Calculations on Cu3AsS4 (space group P-43m) with r2SCAN yield a shear modulus μ of 7 GPa and an elastic modulus of 19 GPa. Experiment gives Cu3AsS4 (phase not stated) a shear modulus of 47.5 GPa (298 K, ultrasound) and a Young's modulus of 132 GPa (298 K). With HSE06, we obtain for Li₂PdBr₄ (space group C2/m) a calculated bandgap energy of 1.84 eV.